amorphous In-Ga-Zn oxide (In:Ga:Zn = 1:3:2), In atom (neighbours O at 2.10, 2.12, 2.15 and 2.21 Å; H at 1.80 Å; nearest metal Zn at 3.03 Å; 1.8 Å from the defect) at an O vacancy with one H 2.4 Å away (charge 0; as H on metal; the missing O was bonded to 2 In, 1 Ga and 1 Zn; the metals nearest to the vacant site are In at 2.0 Å, In at 2.1 Å, Ga at 2.2 Å, Zn at 2.5 Å and Zn at 3.6 Å); DFT-r2SCAN (remark: not checked against measurements; a learned potential made the glass; this method's Ga and In couplings were 30 to 70% too small in two measured radicals; the isotropic part lacks core polarization; this form is never the stable one in HSE06); Fermi contact term for ¹¹⁵In 88.0 MHz; ¹¹⁵In hyperfine coupling tensor principal component (smallest in magnitude) 80.0 MHz; second-strongest principal hyperfine coupling to the indium-115 nucleus 81.0 MHz; principal value of A(¹¹⁵In) with the largest magnitude 103 MHz
amorphous InGaZnO_x (In/Ga/Zn molar ratio 2/1/1), In atom (neighbours O at 2.10, 2.17, 2.19, 2.25, 2.31 and 2.32 Å; nearest metal Ga at 3.24 Å; 5.18 Å from the defect) at an O vacancy holding one H (charge 0; as H on metal; the missing O was bonded to 1 In, 1 Ga and 1 Zn; nearest metals Ga at 1.7 Å, Zn at 1.9 Å, In at 2.5 Å, In at 3.7 Å and In at 3.9 Å); HSE06 on r²SCAN geometries (remark: not checked against measurements; a learned potential made the glass; it may ionize in a larger cell; this method's Ga and In couplings were 30 to 70% too small in two measured radicals; the isotropic part lacks core polarization; this form is never the stable one in HSE06); Fermi contact term for ¹¹⁵In 176 MHz; ¹¹⁵In hyperfine coupling tensor principal component (smallest in magnitude) 171 MHz; second-strongest principal hyperfine coupling to the indium-115 nucleus 171 MHz; principal value of A(¹¹⁵In) with the largest magnitude 185 MHz